Computed values

Pb3SI3Br (P2_1/m, no. 11), (10-1)-oriented surface, terminated by I (out of PbIBr), with PbBr (out of PbIBr) and Pb beneath, from the bulk band edges; HSE06 hybrid DFT; CBM depth below vacuum: 3.86 eV
ScCuBaTe3 (Cmcm, no. 63), (011)-oriented surface, Cu-terminated, with 2 Te beneath, from the bulk band edges; r2SCAN+rVV10; CBM depth below vacuum: 4.40 eV
Bi2MgBa2 (Cmc2_1, no. 36), (010)-oriented surface, Ba-terminated, with Bi beneath, from the bulk band edges; HSE06 hybrid DFT; CBM depth below vacuum: 2.12 eV
CaCr2O4 (Pnma), (100) surface, ending in Ca over O, from the bulk band edges; r2SCAN+U; CBM depth below vacuum: 0.65 eV
ZnCdMg2Se4 (I-42m, no. 121), (001)-oriented surface, terminated by half a plane of Mg, with 2 Se beneath, from the bulk band edges; HSE06 hybrid DFT; CBM depth below vacuum: 5.02 eV
InBiBa2Se5 (Cmc2_1, no. 36), (100)-oriented surface, terminated by half a plane of InBiBa2Se5, with InBiBa2Se5 beneath, from the bulk band edges; r2SCAN+rVV10; CBM depth below vacuum: 3.47 eV
ZnBeSi2P4 (I-4, no. 82), (110)-oriented surface, ZnSiP2-terminated, with BeSiP2 beneath, from the bulk band edges; r2SCAN meta-GGA; CBM depth below vacuum: 4.10 eV
HfBaSi3O9 (P-6c2, no. 188), (0001)-oriented surface, terminated by half a plane of BaHf, with 3 O beneath, from the bulk band edges; HSE06 hybrid DFT; CBM depth below vacuum: -2.01 eV
tetragonal strontium titanium oxide, (001)-oriented surface, SrO-terminated, with TiO2 beneath, from the bulk band edges; HSE06 hybrid DFT; CBM depth below vacuum: 1.06 eV; vs experiment: SrTiO3 (Pm-3m): electron affinity = 3.9 eV
LiTaO2 (P63/mmc), (10-12) surface, ending in O over Ta, from the bulk band edges; r2SCAN meta-GGA; CBM depth below vacuum: 2.36 eV
W2CuLi2O8 (P-1, no. 2), (101)-oriented surface, O-terminated, with Li beneath, from the bulk band edges; r2SCAN meta-GGA; CBM depth below vacuum: 5.59 eV
BiNiO5As (P-1, no. 2), (001)-oriented surface, terminated by half a plane of BiO, with half a plane of BiO and O beneath, from the bulk band edges; HSE06 hybrid DFT; CBM depth below vacuum: 1.69 eV
Ti2VO5 (C2/c), (100) surface, ending in half a plane of VO over O, from the bulk band edges; r2SCAN+U; CBM depth below vacuum: 3.62 eV
CaSrTe2 (R-3m, no. 166), (10-17)-oriented surface, terminated by half a plane of Ca, with Te beneath, from the bulk band edges; HSE06 hybrid DFT; CBM depth below vacuum: 2.37 eV
ScAsS (Pnma, no. 62), (001)-oriented surface, Sc-terminated, with S beneath, from the bulk band edges; HSE06 hybrid DFT; CBM depth below vacuum: 5.69 eV
CoNd2BaO5 (Immm, no. 71), (013)-oriented surface, O-terminated, with O and Nd beneath, from the bulk band edges; r2SCAN+U (remark: 4f levels left out); CBM depth below vacuum: 1.76 eV